compound, space group, case, method, remark, result
Si(100)-(2×1):H with one H bonded to each Si of every dimer, -, "band of the antisymmetric C-H stretch of CH3 bonded to Si (6 modes per cell) at the reacting site after the step Si-H* + SiMe3Cl → Si-SiMe3* + HCl, 1.2 nm² cell", rev-vdW-DF2, the product may have lower forms, harmonic wavenumber (intensity-weighted mean) 3008 cm-1
amorphous SiO₂ with 4.1 OH/nm², -, "band of the symmetric Si-C stretch of CH3 bonded to Si (mixed with the motion of the slab's own bonds; one mode per cell) at the reacting site after the step O-H* + SiMe3(NMe2) → O-SiMe2(NMe2)* + CH4, 1.5 nm² cell", DFT (PBEsol), "such values missed their lab check in r2SCAN+rVV10; one small patch, and a learned potential made the glass; the product may have lower forms; less sure, as it couples to atoms that were held", harmonic wavenumber 705 cm-1
beta-silicon nitride, P6₃/m, "N antisite on the Si site, charge -1, C1 symmetry, local vibrational mode: the highest of 2 found about its light atoms, mainly a stretch of N-N", PBEsol at r2SCAN's lattice, "the defect has a further local mode, which wasn't calculated; may lie within the host's longitudinal optical band", harmonic wavenumber 1132 cm-1
4H-silicon carbide, P6₃mc, "C self-interstitial complexed with a H interstitial defect, 4H polytype, charge -1, C1 symmetry, local vibrational mode: the highest of 7 found about its light atoms, mainly a stretch of C-H", PBEsol at r2SCAN's lattice, further local modes may be missing, harmonic wavenumber 2829 cm-1